Simulation summary

CdMnIn4Se8 (space group P-4) was studied in r2SCAN+rVV10, where its energy above hull (E_hull) equals 2 meV per atom, its cohesive energy (E_coh) equals 3.38 eV/atom and its D_calc equals 5.31 g/cm³. ScRhPdPt (space group Pmmm, No. 47) was studied in DFT-r2SCAN, where its Sc 3d projected DOS at the Fermi level (states/eV per Sc atom) equals 0.40, its Rh 4d projected DOS at the Fermi level (states/eV per Rh atom) equals 1.38, its Pd 4d projected DOS at the Fermi level (states/eV per Pd atom) equals 0.80 and its Pt 5d projected DOS at the Fermi level (states/eV per Pt atom) equals 0.85. TlLaGeS4 (space group P21/m, No. 11) was studied in r2SCAN+rVV10, where its Ge 4s PDOS per atom integrated over occupied states equals 1.2, its normalized first moment of the occupied Ge 4s projected density of states about the VBM equals -9.80 eV, its Ge 4p PDOS per atom integrated over occupied states equals 2.2, its S 3p PDOS per atom integrated over occupied states equals 4.6 and its normalized first moment of the occupied S 3p projected density of states about the VBM equals -1.87 eV. Cu3AuGe (space group Cmcm) was studied in DFT-r2SCAN, where its interband ε_2 at 3 eV equals 12 and its interband ε_2 at 5 eV equals 6.6. Within r2SCAN+U, CeAc3O6 (space group R-3, No. 148) is found to have an electron effective mass of 0.43 m_e. C20H14N2O8 (space group P-1, No. 2) was studied in r2SCAN+rVV10, where its m_h at 20° to the (001) plane normal equals 6.6 m_e and its effective mass of holes at an angle of 17° to [1−10] equals 23 m_e. Within DFT-r2SCAN, Y3Au4 (space group R-3, No. 148) is found to have a computed band gap E_g of 0.00 eV. Within DFT-r2SCAN, the Mössbauer hyperfine parameters of 99Ru in Cr2Ru5Ir (space group Amm2, No. 38) is found to have an average isomer shift relative to Ru metal of 0.02 mm/s. Within DFT-r2SCAN, Ti2Cu3Al (space group P63/mmc, No. 194) is found to have an interband ε_2 at 3 eV of 9.1 and an interband ε_2 at 5 eV of 6.9. Ca2YHfBi4 (space group P2/m, No. 10) was studied in r2SCAN+rVV10, where its volume equals 30.8 A^3/atom. Ca2ScTaN4 (space group P2/m, No. 10) was studied in DFT-r2SCAN, where its volume equals 12.4 A^3/atom. Within DFT-r2SCAN, protactinium dicarbide (PaC2) (space group I4/mmm, No. 139) is found to have a nearest-neighbour spacing d(C–C) of 1.36 Å and a Pa–C nearest-neighbor distance of 2.37 Å.